Calculated properties

## Li2BaSiTe4 [I-42m]
DFT-r2SCAN results
volume: 32 Å^3/atom